When W on In's site with added H near the interface of amorphous Al2O3 on amorphous In3GaZn2O8 (2.5 Å into the amorphous In3GaZn2O8 from interface 1) is calculated with DFT-r2SCAN (remark: one site in one model; not checked against measurements), the H binding energy at fixed charge state q = +3 (free-atom reference, positive = bound) is 2.36 eV.
We ran ωB97M-V//ωB97X-D3(BJ) on the reaction PbH₄(g) + e⁻ → PbH₃(g) + H⁻(g) (remark: not checked against measurements) and found that its 0 K thermochemical threshold energy is 2.10 eV.